Calculated properties

Formula  Symmetry  Case  Method  Calculated bandgap energy [eV]
orthorhombic zinc silicon nitride  Pna2_1  under +4.5% shear between [001] and [100]  HSE06  4.8